Computed values

triclinic Cu₂C₃S₃ (P1̄, triclinic), Pt-on-S substitution (site 2 of 3), 1 out of 12 / HSE / ΔE_sub: 2.07 eV
monoclinic BaCoTe₂O₈ (100) (C2/m, monoclinic), thickness t = 8.4 Å / HISS / ionization energy: 7.60 eV
triclinic NaNiAsO₄ (P1̄, triclinic), neutral O interstitial, 42-atom supercell / HSE / calculated largest energy gap near the Fermi level: 4.146 eV / calculated HOMO-LUMO gap: 4.146 eV / total spin magnetic moment of the cell: 12 μ_B / maximum atom-resolved spin moment: 1.759 μ_B
orthorhombic Rh₂CoCu₂Al₅ intermetallic (Amm2, orthorhombic), (010)-oriented surface, thickness t = 8.3 Å / GGA-PBEsol / work function φ: 4.76 eV